{"formula": "ordered MgS0.25Se0.75", "sg": "Pm-3m, No. 221", "xc": "vdW-DF2", "volume [Å³ per atom]": 21.1}